{"compound": "AlN(10-10), with one NH2 on each top Al and one H on each top N", "system": "reaction N-AlMe(OiPr)* + N → N-Al(OiPr)(CH2)* + NH (hydrogen abstraction by a radical; following N-H* + AlMe2(OiPr) → N-AlMe(OiPr)* + CH4; the grafted Al is bonded to one N and one NH2 of the surface), 0.93 nm² cell", "method": "rev-vdW-DF2//r2SCAN+rVV10", "remark": "not checked against measurements", "E_act (adsorbed reactants → TS) [eV]": 0.72, "transition-state energy relative to the separated reactants [eV]": 0.47, "reverse barrier from the adsorbed products [eV]": 0.01, "overall activation energy (maximum energy increase from any state to any later state, including desorption) [eV]": 0.92}
{"compound": "clean (110) facet of Mo", "system": "reaction Mo(C6H6)2 → C12H11Mo* + H* (by C-H scission) at a full inhibitor layer of (dimethylamino)trimethylsilane (bound by SiMe3(NMe2) → SiC5H14N* + ½ H2; 2.0 per nm²), less one molecule per cell,, 1.54 nm² cell", "method": "rev-vdW-DF2//r2SCAN+rVV10", "remark": "not checked against measurements", "surface reaction barrier starting from the adsorbed state [eV]": 0.12}
{"compound": "bare wurtzite ZnO(10-10)", "system": "reaction SiMe3(NMe2) → SiMe3* + NMe2* (dissociative adsorption), 1.34 nm² cell", "method": "RPBE//r2SCAN+rVV10", "remark": "r2SCAN+rVV10 missed its lab check on barriers", "barrier height referenced to the adsorbed state [eV]": 1.00, "transition-state energy relative to the separated reactants [eV]": 0.88}
{"compound": "clean (110) facet of W", "system": "reaction [C2H3O2]* + Mo(C6H6)2 → [C2H3O2]Mo(C6H6)* + C6H6 at a full inhibitor layer of acetic acid (bound by AcOH → C2H3O2* + ½ H2; 7.4 per nm²), less one molecule per cell,, 1.48 nm² cell", "method": "optB88-vdW//r2SCAN+rVV10", "remark": "not checked against measurements; a lower path may exist; from a constrained structure, not a true saddle; the top may be a constrained point on the way into the layer; the true top may be higher", "surface reaction barrier starting from the adsorbed state [eV]": 3.14}
{"compound": "2×1-reconstructed Si(001), otherwise H-terminated", "system": "reaction GeCl4(g) → GeCl3* + Cl* (dissociative adsorption; GeCl3 goes to the Ge atom and Cl to the Si atom) at the two atoms of one dimer (bare Si and bare Ge), 2.36 nm² cell", "method": "r2SCAN+rVV10", "remark": "this method missed its lab check on barriers", "barrier height referenced to the adsorbed state [eV]": 0.09, "transition-state energy relative to the separated reactants [eV]": -0.33, "reverse reaction barrier [eV]": 2.74, "overall barrier height, largest energy difference between any state and a later, higher one [eV]": 0.09}
{"compound": "otherwise clean silicon(001)-2×1, strained by +1.5% in-plane", "system": "reaction SiH3* → SiH2* + H* (decomposition of an adsorbed fragment; the group's H moves to a surface Si atom that is three or more bonds from its site, and its Si atom bonds to a surface Si atom that is two bonds from its site) at the two atoms of one dimer (Si-SiH3 and Si-H), 2.44 nm² cell", "method": "rev-vdW-DF2//r2SCAN+rVV10", "remark": "r2SCAN+rVV10 missed its lab check on barriers; a bare dimer is flat rather than buckled in some state; a lower path may exist; a spin crossing wasn't calculated; on this stretched face a flat dimer may be lower", "forward activation energy [eV]": 1.01, "reverse reaction barrier [eV]": 1.38}
{"compound": "hydroxylated m-HfO2(-111) (2.3 terminal OH nm⁻², 2.3 bridging OH nm⁻²)", "system": "reaction O-H* + SiH3(NSi2H6) → O-SiH3* + disilazane (first ligand exchange), 1.31 nm² cell", "method": "rev-vdW-DF2//r2SCAN+rVV10", "remark": "r2SCAN+rVV10 missed its lab check on barriers; a more strongly bound state lies off this path; other bonds change too", "barrier height referenced to the adsorbed state [eV]": 0.35}
{"compound": "stepped 4H-SiC(0001) surface with bilayer steps, H-terminated except at the reaction site", "system": "reaction CH3* + H* → CH2* + H2(g) (elimination from an adsorbed fragment; the group's H leaves with the other site's H, and its C atom bonds to that site) at an atom of a step's edge and a top atom bonded to it (C-CH3 and Si-H), 2.62 nm² cell", "method": "RPBE//r2SCAN+rVV10", "remark": "not checked against measurements", "forward activation energy [eV]": 3.37, "reverse barrier from the adsorbed products [eV]": 1.33}